{"formula": "amorphous In-Ga oxide (In:Ga = 1:5)", "case": "Ga atom (bonded to 4 O; 2.87 Å from the defect) at interstitial H (charge -1; as H on metal; nearest metals Ga at 1.5 Å, Ga at 2.3 Å, Ga at 2.9 Å, Ga at 3.3 Å and In at 3.4 Å)", "xc": "HSE06 on r²SCAN geometries", "remark": "such values missed their lab check; a learned potential made the glass; usually not the lowest form at this charge", "C_Q(⁷¹Ga) [MHz]": -26.9}